Calculated properties

## Sc-doped monoclinic HfO2 (P21/c) with Sc on 6.25% of cation sites and charge-compensating vacancies on 1.56% of O sites, +3% biaxial strain relative to the polar phase's (001) plane, lowest-energy orientation for this phase, one Hf30Sc2O63 SQS cell
LDA results
remark: not checked against measurements
energy relative to the polar orthorhombic Pca2_1 film: -118.7 meV per formula unit

## polar orthorhombic (Pca21) HfO2 with In on 6.25% of the cation sites and compensating vacancies on 1.56% of the O sites, clamped to the polar phase's (001) plane at -2% biaxial strain, in its own lowest orientation, one quasi-random Hf30In2O63 cell
LDA results
remark: not checked against measurements
energy relative to the polar orthorhombic Pca2_1 film: -25.8 meV per formula unit

## HfO2 in the tetragonal P42/nmc phase with 12.5% cerium substitution on the cation sublattice, +2% biaxial strain relative to the polar phase's (111) plane, lowest-energy orientation for this phase, one Hf28Ce4O64 SQS cell
GGA-PBEsol results
remark: the same calculation in r2SCAN+rVV10 missed its lab check; the tetragonal cell is distorted, and is tetragonal only on average
energy relative to the polar orthorhombic Pca2_1 film: 21.9 meV per formula unit

## ZrO2 with the antipolar Pbca structure, on a (011) polar-phase template at +2% epitaxial strain, each phase in its own minimum-energy orientation
LDA results
remark: not checked against measurements
energy relative to the polar orthorhombic Pca2_1 film: -5.2 meV per formula unit

## P21/c monoclinic phase of HfO2 with Sn dopants occupying 6.25% of cation sites, 0% biaxial strain relative to the polar phase's (001) plane, lowest-energy orientation for this phase, one Hf30Sn2O64 SQS cell
HSE06 on r²SCAN+rVV10 geometries results
remark: not checked against measurements
energy relative to the polar orthorhombic Pca2_1 film: -52.2 meV per formula unit

## polar orthorhombic (Pca21) ZrO2 with N on 3.12% of the anion sites and compensating vacancies on 1.56% of the O sites, clamped to the polar phase's (111) plane at -2% biaxial strain, in its own lowest orientation, Zr32O61N2 cell
r²SCAN+rVV10 results
remark: not checked against measurements
energy relative to the polar orthorhombic Pca2_1 film: 0.0 meV per formula unit

## t-HfO2:Gd (P42/nmc) with 6.25% Gd on the cation sublattice and 1.56% charge-compensating V_O on the O sublattice, -3% biaxial strain relative to the polar phase's (001) plane, lowest-energy orientation for this phase, one Hf30Gd2O63 SQS cell
HSE06 on r²SCAN+rVV10 geometries results
remark: the same calculation in r2SCAN+rVV10 missed its lab check
energy relative to the polar orthorhombic Pca2_1 film: 4.0 meV per formula unit

## polar o-ZrO2 co-doped on the cation sublattice with Al (6.25%) and Ta (6.25%), -2% biaxial strain relative to the polar phase's (001) plane, lowest-energy orientation for this phase, one Zr28Al2Ta2O64 SQS cell
GGA-PBEsol results
remark: not checked against measurements
energy relative to the polar orthorhombic Pca2_1 film: -13.7 meV per formula unit